DFT results

Q: What does r²SCAN+U give for B2 Fe1 O6 V1 in P2_1/c?
A: The formation energy is -2.4 eV/atom.